When an N atom (bonded to 1 H at 1.02 Å and 2 Si at 1.77 to 1.80 Å; 1.8 Å into the amorphous Si3N4 from the interface at the N face (000-1) of Al0.25Ga0.75N) in a stack of Si3N4 on the polar faces of Al0.25Ga0.75N is calculated with HSE06 (remark: one small model of the interface), the IAO partial charge on N in the ground state is -1.00 e.
We ran HSE06 on an N atom (bonded to 3 Si at 1.73 to 1.77 Å; 3.2 Å from the defect's centre; 5.2 Å into the amorphous Si3N4 from the interface) at a Si dangling bond (backed by three N) (charge -1; 5.4 Å into the amorphous Si3N4 from the interface) in a stack of SiO2 on the Si3N4 substrate in model 2 (remark: one small model of the interface; the defect has rebonded away from its first site) and found that its IAO partial charge on N in the ground state is -1.11 e.